Calculated properties

- substrate-free Hf$_{0.5}$Zr$_{0.5}$O$_{2}$ film with a thickness of 8 cation layers, cut parallel to the (101) plane of the polar Pca21 crystal, polar axis c, Hf and Zr in alternate planes, at +1.5% biaxial strain, with 1 × (OH⁻ added on the positive face and H⁺ added on the negative face) per 38 Å² cell: LDA on r2SCAN+rVV10 geometries (remark: not checked against measurements; sensitive to the arrangement of H) vacuum level at the polarization's positive face minus that at its negative face 1.29 eV